Relaxed structures from a DFT study of dmap adsorbed on Ni/Si-terminated NiSi(111) precovered with 13.0 Si per nm²

They can include metastable forms and reference structures, such as a clean host or a free molecule. Learned potentials proposed many of the starting structures, and made any amorphous part.

A slab (C5H12NNi56OSi84), relaxed in rev-vdW-DF2 with the first 68 atoms held:
159
Lattice="12.7812 0 0 -2.3901 12.0786 0 0 0 27.5" pbc="T T F"
Si 12.391 1.375 6
Si 5.402 4.395 6
Si 11.195 7.415 6
Si 4.207 10.434 6
Ni 7.761 0.351 6.214
Ni 0.773 3.371 6.214
Ni 6.566 6.391 6.214
Ni -0.422 9.41 6.214
Si 2.795 2.331 6.349
Si 8.588 5.351 6.349
Si 1.6 8.37 6.349
Si 7.393 11.39 6.349
Si 8.068 2.721 6.425
Si 1.08 5.741 6.425
Si 6.873 8.76 6.425
Si -0.115 11.78 6.425
Ni 10.09 1.681 6.56
Ni 3.102 4.701 6.56
Ni 8.895 7.721 6.56
Ni 1.907 10.74 6.56
Si 5.46 0.657 6.774
Si 11.253 3.677 6.774
Si 4.265 6.697 6.774
Si 10.058 9.716 6.774
Ni 4.741 2.824 7.511
Ni 10.534 5.844 7.511
Ni 3.546 8.863 7.511
Ni 9.339 11.883 7.511
Ni 1.213 1.257 7.78
Ni 7.007 4.277 7.78
Ni 0.018 7.296 7.78
Ni 5.811 10.316 7.78
Si 7.483 0.404 8.517
Si 0.494 3.424 8.517
Si 6.288 6.443 8.517
Si -0.701 9.463 8.517
Ni 8.646 2.4 8.731
Ni 1.658 5.42 8.731
Ni 7.451 8.439 8.731
Ni 0.463 11.459 8.731
Si 10.668 1.36 8.866
Si 3.16 1.75 8.942
Si 3.68 4.379 8.866
Si 8.953 4.77 8.942
Si 9.473 7.399 8.866
Si 1.965 7.789 8.942
Si 2.485 10.419 8.866
Si 7.758 10.809 8.942
Ni 5.182 0.71 9.077
Ni 10.975 3.73 9.077
Ni 3.987 6.749 9.077
Ni 9.78 9.769 9.077
Si 6.345 2.706 9.291
Si -0.643 5.725 9.291
Si 5.15 8.745 9.291
Si -1.838 11.765 9.291
Ni -0.167 1.853 10.028
Ni 5.627 4.873 10.028
Ni -1.362 7.892 10.028
Ni 4.432 10.912 10.028
Ni 9.087 0.286 10.296
Ni 2.099 3.305 10.296
Ni 7.892 6.325 10.296
Ni 0.903 9.345 10.296
Si 8.368 2.453 11.033
Si 1.38 5.472 11.033
Si 7.173 8.492 11.033
Si 0.185 11.512 11.033
Ni 3.721 1.467 11.297
Ni 9.524 4.47 11.26
Ni 2.5 7.505 11.28
Ni 8.323 10.509 11.256
Si 5.744 0.398 11.35
Si 11.547 3.406 11.365
Si 4.497 6.415 11.354
Si 10.342 9.436 11.39
Si 11.032 0.783 11.473
Si 4.044 3.795 11.507
Si 9.85 6.807 11.475
Si 2.857 9.838 11.47
Ni -0.949 5.751 11.609
Ni 4.857 8.781 11.647
Ni -2.135 11.809 11.611
Ni 6.064 2.756 11.677
Si 7.251 4.731 11.744
Si 1.437 1.74 11.797
Si 0.218 7.776 11.833
Si 6.032 10.775 11.756
Ni 7.709 0.847 12.495
Ni 6.45 6.885 12.48
Ni 0.692 3.94 12.572
Ni -0.524 9.947 12.575
Ni 8.753 8.345 12.717
Ni 1.781 11.397 12.744
Ni 9.955 2.335 12.786
Ni 2.935 5.341 12.81
Si 7.997 10.431 13.591
Si 3.366 1.289 13.695
Si 9.159 4.345 13.653
Si 2.182 7.39 13.674
Ni 11.507 0.464 13.898
Si 11.859 2.844 13.891
Si 4.86 5.773 13.875
Ni 3.377 9.455 13.889
Si -1.519 11.492 13.9
Si 3.665 11.879 13.926
Ni 1.068 1.714 14.049
Si 6.67 2.237 14.045
Ni 4.526 3.365 13.992
Ni 6.832 4.628 13.962
Si -0.352 5.484 14.004
Ni 10.24 6.483 13.954
Si 5.553 8.385 13.984
Ni 5.69 10.722 14.017
Ni -0.137 7.819 14.133
Si 10.55 8.876 14.132
Si 7.918 6.778 14.205
Si 9.205 0.766 14.294
Si 1.07 9.898 14.28
Si 2.155 3.886 14.412
Si 9.448 10.805 15.57
Si 4.203 2.127 15.939
Si 7.875 4.088 15.944
Si 10.003 5.197 15.937
Si 3.17 8.29 15.914
Si 6.946 10.051 15.887
Si 2.028 1.017 16.009
Si 12.335 1.407 16.007
Si 11.992 3.928 16.036
Si 5.428 4.422 16.031
Si 5.051 6.843 16.04
Si 1.075 7.078 16.033
Si 4.39 10.432 16
Si 8.042 1.756 16.096
Si 9.819 7.543 16.304
Si 7.311 7.744 16.299
Si 0.218 10.772 16.294
Si -0.766 8.555 16.377
Si 6.025 0.595 16.471
Si 1.4 4.743 16.577
O 1.462 10.863 17.449
H 3.269 0.371 18.655
N 6.007 0.533 18.686
H 6.234 2.634 18.693
C 1.342 11.444 18.743
H 5.369 11.417 18.696
H 8.048 1.097 18.805
H 4.553 2.078 18.866
C 7.397 0.278 19.137
H 3.253 10.584 19.112
C 5.59 1.875 19.158
H -0.532 10.476 19.233
C 2.758 11.551 19.292
C 0.478 10.58 19.656
H 0.912 9.573 19.753
H 7.424 0.207 20.239
H 5.684 1.933 20.256
H 2.729 11.729 20.383
H 0.387 11.032 20.655

A slab (C5H12NNi56OSi84), relaxed in rev-vdW-DF2 with the first 68 atoms held:
159
Lattice="12.7812 0 0 -2.3901 12.0786 0 0 0 27.5" pbc="T T F"
Si 12.391 1.375 6
Si 5.402 4.395 6
Si 11.195 7.415 6
Si 4.207 10.434 6
Ni 7.761 0.351 6.214
Ni 0.773 3.371 6.214
Ni 6.566 6.391 6.214
Ni -0.422 9.41 6.214
Si 2.795 2.331 6.349
Si 8.588 5.351 6.349
Si 1.6 8.37 6.349
Si 7.393 11.39 6.349
Si 8.068 2.721 6.425
Si 1.08 5.741 6.425
Si 6.873 8.76 6.425
Si -0.115 11.78 6.425
Ni 10.09 1.681 6.56
Ni 3.102 4.701 6.56
Ni 8.895 7.721 6.56
Ni 1.907 10.74 6.56
Si 5.46 0.657 6.774
Si 11.253 3.677 6.774
Si 4.265 6.697 6.774
Si 10.058 9.716 6.774
Ni 4.741 2.824 7.511
Ni 10.534 5.844 7.511
Ni 3.546 8.863 7.511
Ni 9.339 11.883 7.511
Ni 1.213 1.257 7.78
Ni 7.007 4.277 7.78
Ni 0.018 7.296 7.78
Ni 5.811 10.316 7.78
Si 7.483 0.404 8.517
Si 0.494 3.424 8.517
Si 6.288 6.443 8.517
Si -0.701 9.463 8.517
Ni 8.646 2.4 8.731
Ni 1.658 5.42 8.731
Ni 7.451 8.439 8.731
Ni 0.463 11.459 8.731
Si 10.668 1.36 8.866
Si 3.16 1.75 8.942
Si 3.68 4.379 8.866
Si 8.953 4.77 8.942
Si 9.473 7.399 8.866
Si 1.965 7.789 8.942
Si 2.485 10.419 8.866
Si 7.758 10.809 8.942
Ni 5.182 0.71 9.077
Ni 10.975 3.73 9.077
Ni 3.987 6.749 9.077
Ni 9.78 9.769 9.077
Si 6.345 2.706 9.291
Si -0.643 5.725 9.291
Si 5.15 8.745 9.291
Si -1.838 11.765 9.291
Ni -0.167 1.853 10.028
Ni 5.627 4.873 10.028
Ni -1.362 7.892 10.028
Ni 4.432 10.912 10.028
Ni 9.087 0.286 10.296
Ni 2.099 3.305 10.296
Ni 7.892 6.325 10.296
Ni 0.903 9.345 10.296
Si 8.368 2.453 11.033
Si 1.38 5.472 11.033
Si 7.173 8.492 11.033
Si 0.185 11.512 11.033
Ni 3.71 1.471 11.297
Ni 9.52 4.468 11.26
Ni 2.502 7.506 11.294
Ni 8.327 10.513 11.252
Si 5.745 0.405 11.359
Si 11.535 3.393 11.353
Si 4.507 6.425 11.356
Si 10.326 9.425 11.373
Si 11.049 0.776 11.476
Si 4.03 3.812 11.482
Si 9.859 6.795 11.477
Si 2.851 9.843 11.473
Ni 6.041 2.754 11.635
Ni -0.932 5.753 11.627
Ni 4.854 8.787 11.638
Ni -2.121 11.801 11.629
Si 1.429 1.741 11.804
Si 7.245 4.73 11.756
Si 6.039 10.776 11.759
Si 0.226 7.772 11.852
Ni 7.704 0.863 12.549
Ni 0.674 3.917 12.526
Ni 6.457 6.893 12.487
Ni -0.533 9.925 12.514
Ni 8.749 8.33 12.711
Ni 9.971 2.321 12.771
Ni 2.929 5.357 12.805
Ni 1.78 11.418 12.761
Si 9.155 4.33 13.633
Si 7.985 10.419 13.58
Si 3.362 1.301 13.723
Si 2.17 7.385 13.701
Ni 11.54 0.439 13.904
Si 6.632 2.341 13.917
Ni 4.484 3.41 13.927
Si 4.855 5.804 13.881
Ni 3.384 9.432 13.891
Si -1.491 11.428 13.946
Si 3.695 11.813 13.906
Si 11.831 2.908 13.954
Ni 6.822 4.63 13.995
Ni 10.256 6.463 13.98
Si 5.568 8.389 13.989
Ni 5.701 10.701 14.027
Ni 1.057 1.727 14.065
Si -0.39 5.423 14.051
Si 10.515 8.866 14.114
Si 7.922 6.788 14.217
Ni -0.152 7.86 14.157
Si 9.239 0.775 14.307
Si 2.153 3.825 14.323
Si 1.074 9.892 14.261
Si 9.412 10.786 15.594
Si 4.273 2.246 15.94
Si 7.884 4.027 15.941
Si 9.991 5.154 15.892
Si 3.195 8.317 15.925
Si 6.95 10.076 15.912
Si 12.387 1.323 15.962
Si 5.453 4.439 16.047
Si -0.211 10.846 15.995
Si 6.149 0.763 16.108
Si 2.117 1.161 16.065
Si 0.951 4.884 16.079
Si 5.034 6.831 16.067
Si 1.074 7.238 16.083
Si 4.388 10.471 16.067
Si 8.319 1.738 16.257
Si 9.767 7.517 16.287
Si 7.277 7.758 16.298
Si 11.751 3.64 16.438
Si -0.83 8.572 16.441
O 9.427 1.472 17.506
H 9.373 4.045 18.458
N 11.414 3.558 18.618
H 11.131 5.662 18.628
H 12.117 1.566 18.821
H 0.042 5.128 18.83
C 9.41 1.916 18.86
H 7.347 2.616 18.982
H 0.579 2.829 18.958
C 9.989 3.324 19.021
C 11.782 4.913 19.102
C -0.455 2.564 19.222
H 7.573 0.879 19.327
H 10.042 1.197 19.412
C 8.008 1.878 19.466
H 9.909 3.587 20.094
H 11.666 4.965 20.199
H 12.215 2.563 20.321
H 8.04 2.096 20.544

A slab (C5H12NNi56OSi84), relaxed in rev-vdW-DF2 with the first 68 atoms held:
159
Lattice="12.7812 0 0 -2.3901 12.0786 0 0 0 27.5" pbc="T T F"
Si 12.391 1.375 6
Si 5.402 4.395 6
Si 11.195 7.415 6
Si 4.207 10.434 6
Ni 7.761 0.351 6.214
Ni 0.773 3.371 6.214
Ni 6.566 6.391 6.214
Ni -0.422 9.41 6.214
Si 2.795 2.331 6.349
Si 8.588 5.351 6.349
Si 1.6 8.37 6.349
Si 7.393 11.39 6.349
Si 8.068 2.721 6.425
Si 1.08 5.741 6.425
Si 6.873 8.76 6.425
Si -0.115 11.78 6.425
Ni 10.09 1.681 6.56
Ni 3.102 4.701 6.56
Ni 8.895 7.721 6.56
Ni 1.907 10.74 6.56
Si 5.46 0.657 6.774
Si 11.253 3.677 6.774
Si 4.265 6.697 6.774
Si 10.058 9.716 6.774
Ni 4.741 2.824 7.511
Ni 10.534 5.844 7.511
Ni 3.546 8.863 7.511
Ni 9.339 11.883 7.511
Ni 1.213 1.257 7.78
Ni 7.007 4.277 7.78
Ni 0.018 7.296 7.78
Ni 5.811 10.316 7.78
Si 7.483 0.404 8.517
Si 0.494 3.424 8.517
Si 6.288 6.443 8.517
Si -0.701 9.463 8.517
Ni 8.646 2.4 8.731
Ni 1.658 5.42 8.731
Ni 7.451 8.439 8.731
Ni 0.463 11.459 8.731
Si 10.668 1.36 8.866
Si 3.16 1.75 8.942
Si 3.68 4.379 8.866
Si 8.953 4.77 8.942
Si 9.473 7.399 8.866
Si 1.965 7.789 8.942
Si 2.485 10.419 8.866
Si 7.758 10.809 8.942
Ni 5.182 0.71 9.077
Ni 10.975 3.73 9.077
Ni 3.987 6.749 9.077
Ni 9.78 9.769 9.077
Si 6.345 2.706 9.291
Si -0.643 5.725 9.291
Si 5.15 8.745 9.291
Si -1.838 11.765 9.291
Ni -0.167 1.853 10.028
Ni 5.627 4.873 10.028
Ni -1.362 7.892 10.028
Ni 4.432 10.912 10.028
Ni 9.087 0.286 10.296
Ni 2.099 3.305 10.296
Ni 7.892 6.325 10.296
Ni 0.903 9.345 10.296
Si 8.368 2.453 11.033
Si 1.38 5.472 11.033
Si 7.173 8.492 11.033
Si 0.185 11.512 11.033
Ni 8.327 10.501 11.246
Ni 3.723 1.467 11.298
Ni 9.531 4.478 11.269
Ni 2.506 7.509 11.293
Si 5.745 0.405 11.358
Si 11.541 3.401 11.358
Si 4.518 6.423 11.367
Si 9.858 6.812 11.434
Si 10.33 9.437 11.363
Si 11.046 0.764 11.475
Si 4.045 3.798 11.506
Si 2.851 9.843 11.468
Ni -0.927 5.756 11.625
Ni 4.855 8.784 11.644
Ni -2.119 11.815 11.624
Ni 6.058 2.754 11.663
Si 7.243 4.732 11.742
Si 1.448 1.74 11.797
Si 0.227 7.771 11.819
Si 6.033 10.777 11.755
Ni 7.704 0.859 12.536
Ni 6.485 6.893 12.516
Ni -0.536 9.919 12.519
Ni 0.685 3.924 12.556
Ni 8.756 8.327 12.732
Ni 9.959 2.294 12.774
Ni 2.942 5.345 12.809
Ni 1.763 11.394 12.765
Si 7.964 10.448 13.546
Si 9.152 4.304 13.614
Si 3.365 1.295 13.711
Si 2.171 7.369 13.691
Ni 10.286 6.375 13.777
Ni 11.526 0.441 13.925
Si 11.85 2.837 13.892
Si 4.873 5.769 13.879
Ni 3.355 9.44 13.881
Si 3.682 11.824 13.867
Ni 1.069 1.712 14.045
Ni 4.52 3.378 13.978
Ni 6.834 4.607 13.964
Si 5.512 8.382 13.962
Si 10.559 8.867 14.03
Ni 5.683 10.697 14.018
Si -1.487 11.438 13.953
Si 6.771 2.28 14.08
Si -0.326 5.41 14.092
Ni -0.177 7.788 14.107
Si 7.995 6.761 14.238
Si 9.202 0.788 14.346
Si 1.04 9.874 14.279
Si 2.154 3.853 14.367
Si 9.43 10.726 15.508
Si 9.94 5.335 15.848
Si 6.927 9.967 15.834
Si 7.927 3.988 15.911
Si 3.125 8.286 15.905
Si 2.063 1.088 16.038
Si 12.35 1.39 16.011
Si 4.211 2.222 15.968
Si 5.488 4.427 16.048
Si 0.963 7.168 16.031
Si 4.368 10.44 16.045
Si -0.272 10.759 16.039
Si 6.076 0.722 16.076
Si 11.797 3.849 16.078
Si 5.055 6.851 16.056
Si 7.35 7.678 16.33
Si -1.114 8.475 16.292
Si 8.243 1.672 16.365
Si 1.165 4.814 16.358
Si 9.667 7.326 17.322
H 8.986 10.67 18.269
O 9.972 6.283 18.619
H 7.569 9.661 18.677
H -1.623 9.987 18.866
C 8.569 9.972 19.007
N 9.443 8.792 19.121
H -1.297 8.369 19.535
C 10.788 9.217 19.555
H 7.812 7.643 19.724
H 7.908 5.208 19.926
C 9.631 6.512 19.982
H 8.484 10.483 19.983
C 8.85 7.819 20.055
H 9.421 4.411 20.429
C 8.831 5.334 20.512
H 10.574 6.601 20.555
H 10.748 9.637 20.577
H 8.824 8.222 21.085
H 8.565 5.485 21.57

A slab (C5H12NNi56OSi84), relaxed in rev-vdW-DF2 with the first 68 atoms held:
159
Lattice="12.7812 0 0 -2.3901 12.0786 0 0 0 27.5" pbc="T T F"
Si 12.391 1.375 6
Si 5.402 4.395 6
Si 11.195 7.415 6
Si 4.207 10.434 6
Ni 7.761 0.351 6.214
Ni 0.773 3.371 6.214
Ni 6.566 6.391 6.214
Ni -0.422 9.41 6.214
Si 2.795 2.331 6.349
Si 8.588 5.351 6.349
Si 1.6 8.37 6.349
Si 7.393 11.39 6.349
Si 8.068 2.721 6.425
Si 1.08 5.741 6.425
Si 6.873 8.76 6.425
Si -0.115 11.78 6.425
Ni 10.09 1.681 6.56
Ni 3.102 4.701 6.56
Ni 8.895 7.721 6.56
Ni 1.907 10.74 6.56
Si 5.46 0.657 6.774
Si 11.253 3.677 6.774
Si 4.265 6.697 6.774
Si 10.058 9.716 6.774
Ni 4.741 2.824 7.511
Ni 10.534 5.844 7.511
Ni 3.546 8.863 7.511
Ni 9.339 11.883 7.511
Ni 1.213 1.257 7.78
Ni 7.007 4.277 7.78
Ni 0.018 7.296 7.78
Ni 5.811 10.316 7.78
Si 7.483 0.404 8.517
Si 0.494 3.424 8.517
Si 6.288 6.443 8.517
Si -0.701 9.463 8.517
Ni 8.646 2.4 8.731
Ni 1.658 5.42 8.731
Ni 7.451 8.439 8.731
Ni 0.463 11.459 8.731
Si 10.668 1.36 8.866
Si 3.16 1.75 8.942
Si 3.68 4.379 8.866
Si 8.953 4.77 8.942
Si 9.473 7.399 8.866
Si 1.965 7.789 8.942
Si 2.485 10.419 8.866
Si 7.758 10.809 8.942
Ni 5.182 0.71 9.077
Ni 10.975 3.73 9.077
Ni 3.987 6.749 9.077
Ni 9.78 9.769 9.077
Si 6.345 2.706 9.291
Si -0.643 5.725 9.291
Si 5.15 8.745 9.291
Si -1.838 11.765 9.291
Ni -0.167 1.853 10.028
Ni 5.627 4.873 10.028
Ni -1.362 7.892 10.028
Ni 4.432 10.912 10.028
Ni 9.087 0.286 10.296
Ni 2.099 3.305 10.296
Ni 7.892 6.325 10.296
Ni 0.903 9.345 10.296
Si 8.368 2.453 11.033
Si 1.38 5.472 11.033
Si 7.173 8.492 11.033
Si 0.185 11.512 11.033
Ni 3.724 1.466 11.3
Ni 9.531 4.474 11.263
Ni 2.504 7.509 11.291
Ni 8.324 10.505 11.261
Si 5.747 0.404 11.36
Si 11.54 3.401 11.359
Si 4.511 6.42 11.362
Si 10.327 9.437 11.357
Si 11.042 0.767 11.476
Si 4.045 3.795 11.503
Si 9.857 6.806 11.45
Si 2.849 9.845 11.465
Ni -0.929 5.756 11.631
Ni 4.85 8.781 11.635
Ni -2.121 11.817 11.624
Ni 6.059 2.754 11.662
Si 7.245 4.73 11.74
Si 1.448 1.74 11.797
Si 0.226 7.769 11.811
Si 6.035 10.775 11.769
Ni 7.705 0.858 12.541
Ni 6.483 6.885 12.491
Ni -0.535 9.918 12.508
Ni 0.682 3.924 12.559
Ni 8.757 8.327 12.733
Ni 9.956 2.297 12.78
Ni 2.942 5.34 12.807
Ni 1.764 11.393 12.765
Si 9.145 4.316 13.605
Si 7.971 10.421 13.59
Si 3.36 1.286 13.717
Si 2.174 7.366 13.686
Ni 10.279 6.373 13.829
Ni 11.516 0.443 13.92
Si 11.847 2.838 13.894
Si 4.876 5.766 13.868
Si 5.526 8.389 13.934
Ni 3.352 9.438 13.873
Si -1.516 11.422 13.947
Si 3.686 11.817 13.867
Ni 1.064 1.706 14.043
Ni 4.519 3.372 13.979
Ni 6.833 4.609 13.965
Si 10.565 8.88 14.006
Ni 5.69 10.687 14.042
Si 6.759 2.273 14.085
Si -0.324 5.407 14.106
Ni -0.175 7.783 14.086
Si 7.966 6.779 14.239
Si 9.198 0.784 14.35
Si 1.035 9.872 14.273
Si 2.153 3.845 14.364
Si 9.401 10.801 15.585
Si 7.9 3.968 15.911
Si 9.945 5.262 15.891
Si 3.121 8.278 15.895
Si 6.941 10.057 15.926
Si 2.064 1.086 16.037
Si 12.359 1.371 16.014
Si 4.206 2.221 15.972
Si 5.073 6.876 16.02
Si 0.96 7.165 16.012
Si 4.357 10.434 16.043
Si -0.303 10.759 16.022
Si 6.061 0.71 16.078
Si 11.822 3.815 16.095
Si 5.47 4.439 16.051
Si -1.112 8.476 16.249
Si 7.345 7.747 16.339
Si 8.227 1.659 16.367
Si 1.173 4.816 16.353
Si 9.664 7.336 17.087
O 9.882 7.375 18.736
H 5.204 6.805 18.817
H 5.05 8.587 18.793
H 7.428 5.84 18.871
N 7 7.865 19.114
H 9.579 4.697 19.162
C 5.556 7.741 19.279
H 6.926 9.948 19.265
H 8.548 9.251 19.5
C 7.661 6.646 19.594
C 7.481 9.109 19.712
C 9.174 6.731 19.803
C 9.754 5.341 20.039
H 10.837 5.41 20.207
H 5.269 7.721 20.352
H 7.231 6.329 20.571
H 9.373 7.359 20.689
H 7.32 9.134 20.811
H 9.291 4.864 20.915

A slab (Ni56Si84), relaxed in rev-vdW-DF2 with the first 68 atoms held:
140
Lattice="12.7812 0 0 -2.3901 12.0786 0 0 0 27.5" pbc="T T F"
Si 12.391 1.375 6
Si 5.402 4.395 6
Si 11.195 7.415 6
Si 4.207 10.434 6
Ni 7.761 0.351 6.214
Ni 0.773 3.371 6.214
Ni 6.566 6.391 6.214
Ni -0.422 9.41 6.214
Si 2.795 2.331 6.349
Si 8.588 5.351 6.349
Si 1.6 8.37 6.349
Si 7.393 11.39 6.349
Si 8.068 2.721 6.425
Si 1.08 5.741 6.425
Si 6.873 8.76 6.425
Si -0.115 11.78 6.425
Ni 10.09 1.681 6.56
Ni 3.102 4.701 6.56
Ni 8.895 7.721 6.56
Ni 1.907 10.74 6.56
Si 5.46 0.657 6.774
Si 11.253 3.677 6.774
Si 4.265 6.697 6.774
Si 10.058 9.716 6.774
Ni 4.741 2.824 7.511
Ni 10.534 5.844 7.511
Ni 3.546 8.863 7.511
Ni 9.339 11.883 7.511
Ni 1.213 1.257 7.78
Ni 7.007 4.277 7.78
Ni 0.018 7.296 7.78
Ni 5.811 10.316 7.78
Si 7.483 0.404 8.517
Si 0.494 3.424 8.517
Si 6.288 6.443 8.517
Si -0.701 9.463 8.517
Ni 8.646 2.4 8.731
Ni 1.658 5.42 8.731
Ni 7.451 8.439 8.731
Ni 0.463 11.459 8.731
Si 10.668 1.36 8.866
Si 3.16 1.75 8.942
Si 3.68 4.379 8.866
Si 8.953 4.77 8.942
Si 9.473 7.399 8.866
Si 1.965 7.789 8.942
Si 2.485 10.419 8.866
Si 7.758 10.809 8.942
Ni 5.182 0.71 9.077
Ni 10.975 3.73 9.077
Ni 3.987 6.749 9.077
Ni 9.78 9.769 9.077
Si 6.345 2.706 9.291
Si -0.643 5.725 9.291
Si 5.15 8.745 9.291
Si -1.838 11.765 9.291
Ni -0.167 1.853 10.028
Ni 5.627 4.873 10.028
Ni -1.362 7.892 10.028
Ni 4.432 10.912 10.028
Ni 9.087 0.286 10.296
Ni 2.099 3.305 10.296
Ni 7.892 6.325 10.296
Ni 0.903 9.345 10.296
Si 8.368 2.453 11.033
Si 1.38 5.472 11.033
Si 7.173 8.492 11.033
Si 0.185 11.512 11.033
Ni 3.725 1.47 11.29
Ni 9.524 4.468 11.253
Ni 2.505 7.505 11.281
Ni 8.328 10.511 11.251
Si 5.75 0.408 11.354
Si 11.542 3.4 11.362
Si 4.505 6.419 11.355
Si 10.326 9.429 11.377
Si 11.044 0.772 11.486
Si 4.047 3.795 11.502
Si 9.854 6.797 11.476
Si 2.852 9.841 11.469
Ni -0.945 5.747 11.617
Ni 4.855 8.786 11.641
Ni -2.12 11.808 11.63
Ni 6.063 2.753 11.664
Si 7.25 4.728 11.745
Si 1.447 1.74 11.8
Si 0.227 7.765 11.832
Si 6.039 10.774 11.753
Ni 7.715 0.859 12.534
Ni 6.458 6.886 12.481
Ni -0.529 9.917 12.516
Ni 0.69 3.935 12.562
Ni 8.74 8.327 12.707
Ni 9.966 2.316 12.79
Ni 2.943 5.344 12.802
Ni 1.773 11.405 12.752
Si 9.175 4.348 13.633
Si 7.974 10.434 13.573
Si 3.37 1.304 13.703
Si 2.183 7.381 13.67
Ni 11.541 0.436 13.943
Si 11.87 2.83 13.886
Si 4.87 5.77 13.876
Ni 3.382 9.434 13.884
Si 3.689 11.824 13.859
Ni 4.533 3.377 13.966
Ni 6.842 4.612 13.975
Si -0.336 5.461 14.038
Ni 10.243 6.48 13.979
Si 5.569 8.387 13.987
Ni 5.691 10.703 14.012
Si -1.485 11.437 13.954
Ni 1.087 1.714 14.051
Si 6.784 2.279 14.078
Ni -0.143 7.815 14.134
Si 10.538 8.862 14.088
Si 7.919 6.766 14.211
Si 9.215 0.782 14.342
Si 1.068 9.887 14.27
Si 2.157 3.879 14.386
Si 9.43 10.713 15.554
Si 7.886 3.957 15.933
Si 9.966 5.16 15.944
Si 3.159 8.286 15.904
Si 6.916 10.041 15.887
Si 12.366 1.422 16.019
Si 4.232 2.232 15.965
Si 11.959 3.901 16.042
Si 1.075 7.089 16.02
Si 4.367 10.438 16.042
Si -0.237 10.82 16.008
Si 6.07 0.706 16.07
Si 2.075 1.143 16.066
Si 5.465 4.415 16.058
Si 5.028 6.814 16.055
Si 9.771 7.517 16.292
Si 7.271 7.735 16.288
Si 8.23 1.649 16.354
Si -0.792 8.514 16.407
Si 1.355 4.756 16.521
